γ-Ga [Cmcm], (201) surface / DFT-r2SCAN / surface energy γ: 0.61 J/m2 [experiment: Ga (Cmce): mean surface energy 0.77 J/m² (293 K)]